{"compound": "BeTe", "space_group": "F-43m", "system": "+1.6% biaxial strain in the (111) plane", "method": "LDA+SOC", "hole effective mass (harmonic mean over directions) [m_0]": 0.260}
{"compound": "trigonal CsInMo₂O₈", "space_group": "P3̄m1", "method": "LAK", "remark": "doubtful", "hole effective mass (harmonic mean over directions) [m_0]": 3.557}
{"compound": "hexagonal WO₃", "space_group": "P6/mmm", "system": "+1% biaxial strain in the (11-20) plane", "method": "MS-PBEl", "remark": "doubtful", "hole effective mass (harmonic mean over directions) [m_0]": 1.895}
{"compound": "monoclinic ordered CaHf₀.₂₅Zr₀.₇₅S₃", "space_group": "Pm", "method": "r2SCAN", "hole effective mass (harmonic mean over directions) [m_0]": 0.744}
{"compound": "monoclinic AuBr₃", "space_group": "P2₁/c", "system": "on the lattice of AuCl3", "method": "HSE06+D3(BJ)", "remark": "doubtful", "hole effective mass (harmonic mean over directions) [m_0]": 1.141}
{"compound": "tetragonal CaAl₂S₄", "space_group": "I422", "method": "HSEsol", "remark": "doubtful", "hole effective mass (harmonic mean over directions) [m_0]": 1.020}
{"compound": "ZnSiO₃ ilmenite", "system": "+1% biaxial strain in the (10-10) plane", "method": "r2SCAN", "remark": "doubtful", "hole effective mass (harmonic mean over directions) [m_0]": 1.991}
{"compound": "monoclinic ordered Bi₂Te₁.₅S₁.₅", "space_group": "Cm", "method": "rev-vdW-DF2", "hole effective mass (harmonic mean over directions) [m_0]": 0.228}
{"compound": "monoclinic Y₃Lu₃Ta₂O₁₄", "space_group": "C2", "system": "+3.6% shear strain between [010] and [001]", "method": "PBEsol", "hole effective mass (harmonic mean over directions) [m_0]": 1.801, "elastic strain energy [meV per atom]": 5.043, "shearing stress [GPa]": 3.476}
{"compound": "rhombohedral ordered Hg₀.₂Zn₀.₈Te", "space_group": "R3m", "system": "-1% uniaxial strain along [0001]", "method": "r2SCAN", "hole effective mass (harmonic mean over directions) [m_0]": 0.236, "elastic strain energy [meV per atom]": 0.733, "uniaxial tensile stress (negative in compression) [GPa]": -0.775}
{"compound": "Al3GaO4", "space_group": "C2", "system": "-2% biaxial strain in the (001) plane", "method": "r2SCAN", "hole effective mass (harmonic mean over directions) [m_0]": 1.058, "median photon energy of the optical transitions [eV]": 7.587, "elastic strain energy [meV per atom]": 11.16, "average in-plane stress (tensile positive) [GPa]": -6.931}
{"compound": "Cs2HgPo2", "space_group": "C2/m", "method": "PBEsol", "hole effective mass (harmonic mean over directions) [m_0]": 0.505}
{"compound": "monoclinic ZnAl₂SnN₄", "space_group": "Pm", "method": "PBEsol", "hole effective mass (harmonic mean over directions) [m_0]": 0.493}
{"compound": "rhombohedral BaPb₂P₂O₈", "space_group": "R3m", "method": "LDA", "hole effective mass (harmonic mean over directions) [m_0]": 2.030}
{"compound": "rhombohedral ordered Sb₂S₀.₅Se₁.₅Te", "space_group": "R3m", "method": "r2SCAN+D3(BJ)", "hole effective mass (harmonic mean over directions) [m_0]": 0.519}
{"compound": "monoclinic benzene (C6H6)", "space_group": "P21/c", "method": "mBEEF", "remark": "doubtful", "hole effective mass (harmonic mean over directions) [m_0]": 3.037}
{"compound": "monoclinic Na₂AlFeO₄", "space_group": "P2/m", "method": "PBEsol", "remark": "doubtful", "hole effective mass (harmonic mean over directions) [m_0]": 1.412}
{"compound": "PbZnTe2", "space_group": "R3m", "system": "+2% biaxial strain in the (0001) plane, other dimensions held", "method": "rVV10", "hole effective mass (harmonic mean over directions) [m_0]": 0.369, "elastic strain energy [meV per atom]": 6.152, "average in-plane stress (tensile positive) [GPa]": 1.324}
{"compound": "CsZnIrCl6", "space_group": "P312", "method": "PBEsol", "remark": "doubtful", "hole effective mass (harmonic mean over directions) [m_0]": 2.869}
{"compound": "Ca2Nb2O7", "space_group": "C2/m", "system": "+2% biaxial strain in the (001) plane, other dimensions held", "method": "r2SCAN", "hole effective mass (harmonic mean over directions) [m_0]": 2.355, "average in-plane stress (tensile positive) [GPa]": 3.867}
{"compound": "monoclinic ThZrTiO₆", "space_group": "Cm", "system": "+0.8% uniaxial strain along [100]", "method": "r2SCAN+rVV10", "remark": "doubtful", "hole effective mass (harmonic mean over directions) [m_0]": 1.544}
{"compound": "tetragonal FeGa₃", "space_group": "P4₂/mnm", "system": "+4.5% shear strain between [100] and [001]", "method": "GLLB-SC", "hole effective mass (harmonic mean over directions) [m_0]": 0.717}
{"compound": "orthorhombic ordered In₀.₂Ga₀.₈P₀.₄As₀.₆", "space_group": "Imm2", "method": "r2SCAN", "hole effective mass (harmonic mean over directions) [m_0]": 0.328}
{"compound": "rhombohedral Al₂PbZrO₆", "space_group": "R3", "method": "PBEsol", "hole effective mass (harmonic mean over directions) [m_0]": 1.393, "median photon energy of the optical transitions [eV]": 7.388}
{"compound": "tetragonal GeTiO₃", "space_group": "P4mm", "system": "at 8 GPa", "method": "OFR2", "hole effective mass (harmonic mean over directions) [m_0]": 0.546}
{"compound": "orthorhombic CsAuS₂", "space_group": "Cmcm", "method": "r2SCAN", "hole effective mass (harmonic mean over directions) [m_0]": 1.099}
{"compound": "In2Ga4AlP7", "space_group": "R3m", "method": "PBEsol", "hole effective mass (harmonic mean over directions) [m_0]": 0.244}
{"compound": "hexagonal Ba₂TlPCl₂", "space_group": "P6̄m2", "method": "r2SCAN", "remark": "doubtful", "hole effective mass (harmonic mean over directions) [m_0]": 4.426}
{"compound": "orthorhombic RbTe", "space_group": "Pbam", "system": "+2.4% uniaxial strain along [100], other dimensions held", "method": "r2SCAN", "hole effective mass (harmonic mean over directions) [m_0]": 0.671, "elastic strain energy [meV per atom]": 1.392, "uniaxial tensile stress (negative in compression) [GPa]": 0.449}
{"compound": "SrSiCl6", "space_group": "Fm-3m", "system": "on the lattice of BaSiCl6", "method": "GLLB-SC", "remark": "doubtful", "hole effective mass (harmonic mean over directions) [m_0]": 3.306}
{"compound": "tetragonal ordered LiO₄I₀.₅Br₀.₅", "space_group": "I4̄m2", "method": "PBEsol", "remark": "doubtful", "hole effective mass (harmonic mean over directions) [m_0]": 3.518}
{"compound": "tetragonal Cu₂GaVS₄", "space_group": "I4̄", "method": "WC", "remark": "doubtful", "hole effective mass (harmonic mean over directions) [m_0]": 1.140}